We ran HSE06 on the (010) monoclinic Ag4SiSe4 surface (Cm) (13.2 Å film) (remark: doubtful: it includes the strain energy of another functional's geometry) and found that its surface energy σ is 0.2 J/m2.